Q: What does r2SCAN ΔSCF on r2SCAN+rVV10 geometries give for a surface Zn atom (bonded to 2 O and F, and to 2 F of the adsorbate; 2.5 Å below the adsorbate-free surface's top heavy atom) beside reacted NF3 (split into NO (with O from the slab, with no bond to the surface) and 3 × F (on Zn)) on fluorinated wurtzite ZnO(10-10) with 11.9 F per nm² (adsorbed at an areal density of 0.75/nm²) (remark: its lab check passed, but had no case like this; the surface is metastable, as it has a lower form; other products may be lower)?
A: The binding energy offset of the zinc 2p3/2 photoemission peak from the substrate's own peak is 0.77 eV, the Zn 2p3/2 initial-state shift vs. the substrate line is 0.22 eV and the Zn 2p3/2 XPS shift due to final-state effects, measured from the substrate's own peak is 0.55 eV.